DFT results

We ran PBE on Pb2SSe (R-3m) (fixed Hg2SSe cell) and found that its average nearest-neighbor distance is 2.827 Å and its average distance from the Pb site to its 6 nearest neighbors is 2.847 Å.

We ran LDA on PtSe4V (P2/m) and found that its magnetization M is 0.20 μB/atom.

When Cu2In5 (I4/mmm) (P = 4 GPa) is calculated with PBE, the density of states within about 0.2 eV of the Fermi energy is 0.411 states/eV per atom.

When GeO4Si (C2) is calculated with PBEsol, the average distance from the Ge site to its 4 nearest neighbors is 1.738 Å.

When Ru4SiSn3 (R3) is calculated with r²SCAN, the formation energy from the elements is -0.12 eV per atom.

When AsB2N (Pmm2) is calculated with rev-vdW-DF2, the effective mass of electrons is 0.47 m₀.

When GaN (P63/mmc) is calculated with PBE, the formation energy from the elements is 0.15 eV per atom. In the lab, GaN (P63mc) shows a formation enthalpy of -160 kJ/mol.

When AsGaIn2Sb2 (P3m1) is calculated with optB86b-vdW, the formation energy from the elements is -0.10 eV per atom.

We ran PBEsol on an ultrathin sheet of Pt3S5Se (remark: doubtful) and found that its conduction band minimum below the vacuum level is 4.66 eV.

We ran vdW-DF-C09 on MgAg2In (Fm-3m) (on the lattice of MgAg2Cd) (remark: without LO-TO splitting) and found that its highest phonon wavenumber at q = 0 (without LO–TO splitting) is 232 cm-1.

We ran PBE+D3(BJ) on ferroselite (iron diselenide) and found that its Debye temperature derived from elastic moduli is 481.2 K. Experiment gives it a Debye temperature of 366 K (calorimetric, near 0 K, from T^3 law).

We ran rev-vdW-DF2 on SnGeSb2Te5 (R3m) and found that its ρ is 6.187 g/cc, its average nearest-neighbor distance is 2.994 Å, its a-axis length is 4.295 Å, its lattice parameter c is 54.09 Å and its average distance from the Sb site to its 6 nearest neighbors is 3.105 Å. Experiment gives SnGeSb2Te5 (trigonal, P-3m1) a density of 6.46 g/cm³ (X-ray density).